{"formula": "HfZrO4", "sg": "No. 7", "case": "carbon replacing oxygen next to titanium replacing hafnium (CO–TiHf), polar orthorhombic phase, Hf and Zr in alternate (001) planes, charge +1, spin 1/2, on the O site with 2 Hf and 1 Zr at a mean 2.11 Å, about C1 symmetry, nucleus: Zr with 6 O at 2.03 to 2.28 Å and 1 C at 2.59 Å, 2.59 Å from the atom with the most spin", "xc": "HSE", "remark": "hardly checked against measurements for such a metal; this charge is never the stable one; the isotropic part lacks core polarization", "axial hyperfine parameter b of ⁹¹Zr (defined by A∥ = a + 2b) [MHz]": -9.60}
{"formula": "monoclinic ZrO2", "sg": "P21/c", "case": "Si on Zr's site next to Ti on Zr's site, charge +1, spin 1/2, about C1 symmetry, nucleus: Zr with 7 O at 2.04 to 2.28 Å, 2.18 Å from the atom with the most spin", "xc": "PBEsol on HSE06 geometries", "remark": "a lower, rearranged state exists; the isotropic part lacks core polarization", "axial hyperfine parameter b of ⁹¹Zr (defined by A∥ = a + 2b) [MHz]": -1.00}